r2SCAN+rVV10 predicts that the (101) surface of KAg2Te2 in P21/m has a vacuum work function of 3.85 eV.

r²SCAN gives the (010) Pt3Sb2 surface in No. 72 a vacuum work function of 4.62 eV.

r²SCAN gives the (011) Fe2CuGe2 surface in No. 51 a vacuum work function of 4.80 eV.

PBEsol predicts that the (110) HfGe surface in No. 62 has a vacuum work function of 3.82 eV.

r²SCAN predicts that the (20-1) Zr2PtSi2 surface in No. 12 has a vacuum work function of 3.31 eV.

r²SCAN predicts that the (001) surface of CaCu2Ge2 in I4/mmm has a vacuum work function of 2.88 eV.

r²SCAN predicts that the (151) FeNi4 surface in No. 65 has a vacuum work function of 5.01 eV. Experiment gives FeNi4 (Fm-3m) a work function of 5 eV.

r²SCAN predicts that the (301) surface of FePd8 in I4/mmm has a vacuum work function of 5.03 eV.

r²SCAN gives the (0001) ZrTa2C2 surface in No. 166 a vacuum work function of 4.96 eV.

PBEsol predicts that the (20-1) surface of La3AgSn3 in C2/m has a vacuum work function of 2.79 eV.

r²SCAN gives the (113) CaNbPd6 surface in No. 123 a vacuum work function of 4.09 eV.

PBEsol gives the (211) CsCl-type ScIr surface a vacuum work function of 3.58 eV.

r²SCAN gives the (10-14) Nb6Fe7 mu phase surface a vacuum work function of 3.93 eV.

r²SCAN gives the (11-1) surface of Pd4Cu3 in C2/m a vacuum work function of 4.83 eV.

r2SCAN+rVV10 predicts that the (01-15) Sc3S2 surface in No. 166 has a vacuum work function of 3.16 eV.

r²SCAN predicts that the (201) surface of Nd4SmN4 in C2/m has a vacuum work function of 2.51 eV.